Simulation summary

Formula, Space group, expt., Theory, Result
CsGaP, C2/m, -, DFT (r2SCAN), density 4.37 g/cm³; energy above competing phases 43 meV/atom; cohesive energy 2.79 eV/atom
ZrAuIn, F-43m, -, DFT (r2SCAN), density 9.72 g/cm³; cohesive energy 3.90 eV/atom; states at Fermi level 0.112 per eV per atom
Ni3RhSi8, Pm-3m, -, DFT (r2SCAN), density 5.18 g/cm³; energy above competing phases -2 meV/atom; cohesive energy 5.13 eV/atom; states at Fermi level 0.15 per eV per atom
Ba3Mo2O8, C2, -, r2SCAN+U, density 5.53 g/cm³; energy above competing phases 73 meV/atom
Sc2Co3Ge5, Cmc21, -, DFT (r2SCAN), density 7.09 g/cm³; energy above competing phases 22 meV/atom; cohesive energy 4.59 eV/atom; states at Fermi level 0.45 per eV per atom
GeS2, I-42d, "GeS2 (orthorhombic, Fdd2): density = 3.01 g/cm³; GeS2 (phase not stated): cohesive energy = 3.63 eV per atom (heats of formation)", DFT (r2SCAN), density 3.12 g/cm³; energy above competing phases 7 meV/atom; cohesive energy 3.64 eV/atom
Y3Cu4Si4, Immm, -, DFT-PBEsol, density 5.86 g/cm³; energy above competing phases -6 meV/atom; states at Fermi level 0.21 per eV per atom
ordered Ba2GeTe2.5Se1.5, P1, -, r2SCAN+rVV10, density 5.32 g/cm³; energy above competing phases 14 meV/atom; cohesive energy 4.07 eV/atom
ZrNi4Pd, F-43m, -, DFT (r2SCAN), density 9.40 g/cm³; energy above competing phases -33 meV/atom; cohesive energy 5.16 eV/atom; states at Fermi level 0.79 per eV per atom
Zn7In16VO32, P-43m, -, r2SCANh, density 6.69 g/cm³; energy above competing phases 56 meV/atom
Cd2V2O7, Fd-3m, -, DFT (r2SCAN), density 5.96 g/cm³; energy above competing phases 108 meV/atom; cohesive energy 4.92 eV/atom
La4ZrN4, C2/m, -, DFT (r2SCAN), density 6.91 g/cm³; energy above competing phases 57 meV/atom; cohesive energy 5.93 eV/atom; states at Fermi level 0.35 per eV per atom
Ti5Se4, I4/m, -, DFT (r2SCAN), density 5.55 g/cm³; energy above competing phases -16 meV/atom; cohesive energy 4.90 eV/atom; states at Fermi level 0.48 per eV per atom
gamma-TiAl, P4/mmm, "TiAl (γ, L1_0, P4/mmm): density = 3.837 g/cm³", DFT-PBEsol, density 3.94 g/cm³; energy above competing phases -23 meV/atom; states at Fermi level 0.90 per eV per atom
Li2Cd3Cl8, C2/m, -, r2SCAN+rVV10, density 3.49 g/cm³; energy above competing phases 19 meV/atom; cohesive energy 2.99 eV/atom
K2SrTa2O7, I4/mmm, -, r2SCAN+rVV10, density 6.23 g/cm³; energy above competing phases -43 meV/atom; cohesive energy 6.40 eV/atom
Li4Ni3V3Sb2O16, C2/m, -, r2SCAN+U, density 4.75 g/cm³; energy above competing phases 56 meV/atom
Ba4Pt, P2/m, -, DFT (r2SCAN), density 4.55 g/cm³; energy above competing phases -8 meV/atom; cohesive energy 3.23 eV/atom; states at Fermi level 0.51 per eV per atom
Y4BeBr5, C2/m, -, r2SCAN+rVV10, density 4.57 g/cm³; energy above competing phases 5 meV/atom; cohesive energy 4.35 eV/atom; states at Fermi level 0.29 per eV per atom
Pd5Pt4, I4/mmm, -, DFT (r2SCAN), density 15.91 g/cm³; energy above competing phases 52 meV/atom; cohesive energy 4.79 eV/atom; states at Fermi level 1.41 per eV per atom
zinc-blende HgSe, F-43m, "density = 8.25 g/cm³ (300 K), cohesive energy = 80 kcal/mol", r2SCAN+rVV10, density 8.00 g/cm³; cohesive energy 1.95 eV/atom; states at Fermi level 0.007 per eV per atom
LiMgPd2Al2, Pmc21, -, DFT (r2SCAN), density 5.45 g/cm³; energy above competing phases 84 meV/atom; cohesive energy 3.73 eV/atom; states at Fermi level 0.30 per eV per atom
K2NiF4-type Rb2MgF4, -, -, r2SCAN+rVV10, density 4.06 g/cm³; energy above competing phases -8 meV/atom; cohesive energy 4.42 eV/atom
Ca4N2S, Pnma, -, DFT (r2SCAN), density 2.82 g/cm³; energy above competing phases -37 meV/atom; cohesive energy 4.40 eV/atom